Calculated properties

At the HSE06-D3(BJ)//r2SCAN+rVV10 level, the reaction O-Sn(tBu)(NMe2)2* + NH3 → O-Sn(tBu)(NH2)(NMe2)* + HNMe2 (co-reactant's ligand exchange; following O-H* + Sn(tBu)(NMe2)3 → O-Sn(tBu)(NMe2)2* + HNMe2; the grafted Sn is bonded to one O of the surface) on (101) face of α-cristobalite (SiO$_2$) bearing 4.9 single silanols (≡Si–OH) per square nanometre (1.63 nm² cell) (remark: r2SCAN+rVV10 missed its lab check on barriers; a lower path may exist) shows an activation barrier (from the adsorbed state) of 0.99 eV, a transition-state energy (relative to the separated reactants) of 0.32 eV and a reverse barrier (from the adsorbed products) of 0.79 eV.
According to rev-vdW-DF2//r2SCAN+rVV10, the reaction In(CH3)3(g) → In(CH3)2* + CH3* (dissociative adsorption) at two bonded surface atoms (bare Ge and bare Ge) on otherwise H-covered Ge(110) (1.36 nm² cell) (remark: r2SCAN+rVV10 missed its lab check on barriers) has an activation barrier (from the adsorbed state) of 0.17 eV, a transition-state energy (relative to the separated reactants) of -0.40 eV, a reverse barrier of 1.68 eV and an overall barrier (largest rise from any state to a later one) of 0.17 eV.
At the HSE06-D3(BJ)//r2SCAN+rVV10 level, the etch step I(g) → I (on its neighbour Si and a further Si), with the surface's Si-Si parted (the first reaction of I• near the Si-Si back bond of (*Si)2(*SiH)SiI) on Si(100)-(2×1) slab fully H-capped at the dimers, one H per dimer atom (1.18 nm² cell) (remark: this method missed its lab check on barriers; a barrierless path may exist; a lower path may exist; another bond may react more easily; semilocal DFT tends to lower or remove radicals' barriers; the gas has taken charge in one state, which semilocal DFT tends to put too low; the saddle may be that of another motion) shows an activation barrier (from the adsorbed state) of 0.21 eV.
At the r2SCAN+rVV10 level, the reaction Hf-N-H* + TiCl4 → Hf-N-TiCl3* + HCl (next cycle's ligand exchange; following N-H* + HfCl4 → N-HfCl3* + HCl and then N-HfCl3* + NH3 → N-HfCl2(NH2)* + HCl and then N-HfCl2(NH2)* + NH3 → N-HfCl(NH2)2* + HCl and then N-HfCl(NH2)2* + NH3 → N-Hf(NH2)3* + HCl; the grafted Hf is bonded to one N and two NH2 of the surface) on (0001) surface of β-Si$_3$N$_4$ covered by 6.0 NH$_2$ and 6.0 NH per nm² (1.50 nm² cell) (remark: this method missed its lab check on barriers; a higher saddle may lie on the way; a lower path may exist; the saddle covers only a later part of the step; the saddle may be that of another motion) shows an activation barrier (from the start of the path) of 1.02 eV, a transition-state energy (relative to the separated reactants) of -1.23 eV and an overall barrier (largest rise from any state to a later one, desorption included) of 1.36 eV.
At the r2SCAN+rVV10 level, the etch step (*C)3Si• + XeF2(g) → (*C)3SiF + XeF(g) (the dangling bond taking F from XeF2) on H-covered 4H-SiC(0001) with one adatom bound to each topmost Si (0.98 nm² cell) (remark: this method missed its lab check on barriers; no saddle was found; on the hexagonally stacked one of this polytype's two terraces; semilocal DFT tends to lower or remove radicals' barriers) shows an activation barrier (from the start of the path) of 0.00 eV and an overall barrier (largest rise from any state to a later one, desorption included) of 0.13 eV.